First-principles data

WCrGa8 [C2/m, monoclinic]
functional: DFT (PBE)
average volume per atom: 16 Å³ per atom